{"compound": "C vacancy near the interface of SiO2 on 4H-SiC(11-20)", "system": "on the 4H-SiC side, 3.8 Å from interface 1, site with 4 Si nearest neighbors", "method": "HSE06", "remark": "one site in one model; this method missed its lab check", "transition level above valence band of amorphous SiO2 (+1/0) [eV]": 4.05, "transition level below conduction band of amorphous SiO2 (+1/0) [eV]": 3.42, "transition level above valence band of 4H-SiC (0/-2) [eV]": 2.83, "transition level below conduction band of 4H-SiC (0/-2) [eV]": 0.31, "transition level above valence band of amorphous SiO2 (0/-2) [eV]": 5.22, "transition level below conduction band of amorphous SiO2 (0/-2) [eV]": 2.25}